Calculated properties

crystal & symmetry & case & method & remark & result \\
\hline
Ga7AlAsSb7 & R3m & neutral Sb-on-Ga antisite (site 6 of 7), 48-atom cell & DFT-LDA & doubtful & net spin magnetisation per cell 0.000 Bohr magnetons \\
CaLaPdAu & F-43m & (110) surface, 12.7 Å film & DFT (r2SCAN) & - & γ$_{surf}$ 0.82 J/m² \\
TiTa2NbC3 & R3m & neutral C vacancy (next to 3 Nb and 3 Ta), 28-atom cell, from the pure elements & mBEEF & doubtful: it includes the strain energy of another functional's geometry & defect formation energy 1.79 eV \\
Zr$_2$Ge & I4/mcm & (101) slab, 8.3 Å thick film & DFT (r2SCAN) & - & workfunction 3.41 eV \\
InAl$_3$P$_2$As$_2$ & Amm2 & - & GW (G0W0@r²SCAN) & - & computed width of the largest electronic gap close to E$_F$ 1.515 eV; computed gap between the highest occupied and lowest unoccupied levels 1.515 eV \\
SrPt$_2$Cd$_4$ & P4$_2$/mnm & Ir$_{Pt}$, site fraction 1/8 & OFR2 & - & density of states N(E) averaged over approximately E$_F$ ± 0.4 eV 0.378 states/eV per atom \\
CaBiO$_2$I & Cmcm & (110) slab, 15.7 Å thick film & DFT-LDA & - & electron affinity 2.73 eV \\
LaRhAsF & P4/nmm & (101) slab, 3.6 Å thick film & HSE12s & - & electron affinity 3.58 eV \\
Cs$_2$LiCrBr$_6$ & P$\bar{3}$m1 & (10$\bar{1}$0) slab, 19.3 Å thick film & hybrid DFT (HSE06) & - & electron affinity 3.41 eV \\
Zr$_5$NbC$_5$ & C2/m & - & vdW-DF3-opt2 & - & density of states N(E) averaged over approximately E$_F$ ± 0.4 eV 0.342 states/eV per atom \\
BaInSb & Pnma & Bi substituting for Sb, 1 in 8 & optB86b-vdW & doubtful: it includes the strain energy of another functional's geometry & ΔE$_{sub}$ 0.30 eV \\
Zn3PbSe4 & Pm-3m & - & TASK & - & density of states N(E) averaged over approximately E$_F$ ± 0.4 eV 0.128 states/eV per atom \\
MgCd$_5$Se$_2$Te$_4$ & P3m1 & Br$_{Te}$ (site 3 of 4), site fraction 1/12 & hybrid DFT (HSE06) & doubtful: the k-mesh, or the interpolation on it, may be too coarse & computed width of the largest electronic gap close to E$_F$ 1.275 eV \\
wurtzite-derived Zn$_3$MoN$_4$ & - & Si$_{N}$ (site 2 of 3), site fraction 1/16 & DFT (PBEsol) & doubtful & computed width of the largest electronic gap close to E$_F$ 0.562 eV \\
trigonal BaSi$_2$ & - & neutral Au$_{i}$, 27-atom supercell & DFT (PBEsol) & - & density of states N(E) averaged over approximately E$_F$ ± 0.4 eV 0.337 states/eV per atom \\
Hf$_3$NbN$_4$ & R$\bar{3}$m & - & r²SCAN+rVV10 & - & formation energy from the elements -1.79 eV atom⁻¹ \\